First-principles data

rVV10 run on CH5NS2 (space group Pc), at 4 GPa finished: V/N = 11 Å3/atom
PET-OMAD-S (machine-learned potential) run on BaZnSb2 (space group P4/nmm), +2.4% biaxial strain in the (001) plane finished: V/N = 30 Å3/atom
r²SCAN+rVV10 run on Sr2CaIrS6 (space group P21/c) finished: V/N = 22 Å3/atom
r²SCAN run on Sc3AlO (space group Pm-3m), -3% biaxial strain parallel to (111) finished: V/N = 16 Å3/atom